Computed values

PBE run on PdAu [R-3m], (11-20) surface, 8.6 Å film finished: E_surf = 1.28 J/m²